Calculations on MoW5S3Te9 (P3) (close pair) with PET-OMAD-S (machine-learned potential) (remark: doubtful: it includes the strain energy of another functional's geometry) yield an interaction energy of the pair (negative for attraction) of -0.009 eV.
Calculations on CrFe8Ge3 (C2, No. 5) (far pair) with r²SCAN (remark: doubtful: it includes the strain energy of another functional's geometry) yield an interaction energy of the pair (negative for attraction) of 0.092 eV.
Calculations on Mg7AgSi4 (Cm, No. 8) (far pair) with OFR2 (remark: doubtful: it includes the strain energy of another functional's geometry) yield an interaction energy of the pair (negative for attraction) of 0.042 eV.
Calculations on Ni7PdPt8 (I4/mmm) (middle pair) with CHGNet 0.3.0 (machine-learned potential) yield an interaction energy of the pair (negative for attraction) of -0.029 eV.
Calculations on TaTi7N4 (Imma, No. 74) (middle pair) with HSE06 (remark: doubtful: it includes the strain energy of another functional's geometry) yield an interaction energy of the pair (negative for attraction) of 0.063 eV.
With HSE06, we obtain for W8Ge2GaSi13 (I4mm, No. 107) (close pair) (remark: doubtful: it includes the strain energy of another functional's geometry) an interaction energy of the pair (negative for attraction) of 0.166 eV.
Calculations on Co3CuAu5In6 (Cm, No. 8) (close pair) with HSE06 (remark: doubtful: it includes the strain energy of another functional's geometry) yield an interaction energy of the pair (negative for attraction) of -0.598 eV.
With r2SCAN+rVV10, we obtain for Re3Cl8F (C2/m) (middle pair) (remark: doubtful: the cell may not be fully relaxed) an interaction energy of the pair (negative for attraction) of -0.019 eV.